Simulation summary

[HSE06 ΔSCF on r²SCAN+rVV10 geometries] (0001) face of beta-Si3N4 bearing 6.0 NH2 and 6.0 NH species per square nanometre, N atom (in C4H13N2Si; bonded to 2 H and Si) of the adsorbed product of the step N-SiH2(NEt2)* + NH2 → N-SiH(NH2)(NEt2)* + H (earlier: SiH2(NEt2)2 binds at N-H and loses NEt2 as HNEt2), coverage 0.67 per nm² (remark: not checked against measurements; the product may have lower forms): core-level N 1s binding-energy shift (relative to N bonded to 2 C and Si in gaseous SiH2(NEt2)2) = -0.85 eV
[rev-vdW-DF2] (1,3-cyclohexadiene)(methylcyclopentadienyl)iridium adsorbed on Ir(111), with a quarter layer of O in fcc hollows (2×2), coverage 0.98 per nm², intact (remark: partly dissociated, with a bond stretched by over 18%; a bond of the surface opens): shortest bond from adsorbate Ir to surface Ir = 2.71 Å